Calculated properties

| Formula | Symmetry | System | Functional | Remark | Result |
|---|---|---|---|---|---|
| reaction Al(N(CH3)2)3* + ZrCp2Cl2* → Al(N(CH3)2)3Cl* + ZrCp2Cl* on Al-terminated D023-ZrAl3(110) | - | - | harmonic transition-state theory on rev-vdW-DF2 | this method missed its lab check on barriers | base-10 logarithm of the per-site forward rate constant in s⁻¹ at 200 °C and unit coverages -1.0; base-10 logarithm of the per-site forward rate constant in s⁻¹ at 300 °C and unit coverages 1.3; base-10 logarithm of the per-site forward rate constant in s⁻¹ at 400 °C and unit coverages 2.9; log10 of the reverse rate constant in s⁻¹ at 300 °C, per site at unit coverages 1.7 |
| amorphous In-Ga-Zn oxide (In:Ga:Zn = 3:1:2) | - | O atom (bonded to 2 In and 2 Zn; 3.54 Å from the defect) at an O vacancy (charge 0; the missing O was bonded to 3 In; nearest metals In at 1.9 Å, In at 1.9 Å, In at 2.3 Å, Zn at 3.5 Å and Zn at 3.5 Å) | r2SCAN meta-GGA | not checked against measurements; a learned potential made the glass; with the core hole its sign may differ | initial-state contribution to the O 1s binding energy shift from the average over O atoms in the defect-free film -0.17 eV; defect-induced initial-state shift in the O 1s binding energy of the same atom -0.08 eV |
| monoclinic ZrO2 | P21/c | C on O's site next to N on O's site, charge +2, spin 1/2, on the O site with 3 Zr at a mean 2.09 Å and the O site with 3 Zr at a mean 2.09 Å, about C1 symmetry, nucleus: N with 1 C at 1.23 Å and 3 Zr at 2.28 to 2.66 Å, part of the defect, 1.23 Å from the atom with the most spin | r²SCAN on HSE06 geometries | in a test radical the isotropic part was over 25% off the all-electron value | isotropic hyperfine parameter A_iso of ¹⁴N 4.50 MHz; ¹⁴N dipolar HFCC A_dip (A∥ = A_iso + 2A_dip) 9.29 MHz |
| O-deficient antipolar orthorhombic (Pbca) Hf0.5Zr0.5O2 with 1.56% of the O sites vacant, uncompensated | - | in-plane cell vectors of the polar phase's (111) plane scaled by 0% biaxial strain, own orientation of lowest energy, one special quasi-random Hf16Zr16O63 cell | r²SCAN+rVV10 | - | average Bader charge of Hf 2.73 e; average Bader charge of Zr 2.61 e; average Bader charge of O -1.36 e |
| amorphous In-Ga-Zn oxide (In:Ga:Zn = 1:4:1) | - | O atom (bonded to 3 Ga; 3.10 Å from the defect) (the higher in shift of 2 such) at interstitial H (charge -1; as H on metal; nearest metals Ga at 1.7 Å, Ga at 1.8 Å, Ga at 2.6 Å, Zn at 2.7 Å and In at 3.1 Å) | r2SCAN meta-GGA | not checked against measurements; a learned potential made the glass; usually not the lowest form at this charge; without the cell's charged background, about 0.2 eV higher per unit of positive charge; with the core hole its sign may differ | initial-state contribution to the O 1s binding energy shift from the average over O atoms in the defect-free film 0.45 eV; defect-induced initial-state shift in the O 1s binding energy of the same atom -0.05 eV |
| V_O in amorphous In-Sb-O (In:Sb = 5:1 at. ratio) | - | - | DD-PBE0 | a learned potential made the glass; not checked against measurements; some of its traps are shallow in r2SCAN, and may ionise in a larger cell; leaves out sites that trap nothing; at some sites another trap is over 1 eV lower | σ of ε(+2/0) over sites 0.36 eV; standard deviation over sites of the transition level ε(+2/0), including any exothermic hop at each charge 0.35 eV; σ[ε(+2/0)] over sites, both charges kept on one site 0.24 eV |
| the reaction Sc(MeCp)3* + H* → Sc(MeCp)2* + MeCpH* on Sc/Si-terminated ScSi(010) (axes c < a < b) | - | MeCpH: 1-methylcyclopentadiene | optB88-vdW//rev-vdW-DF2 | this method puts whole depositions too far uphill; an adsorbed state has a lower form, perhaps behind a barrier | reaction energy for separately adsorbed reactants and products -0.30 eV |
| gaseous RuO(CH3CH(CH3)O)F3 | - | - | PW6B95-D3(BJ)//ωB97X-D3(BJ) | - | ET − ES 23.3 kJ mol⁻¹ |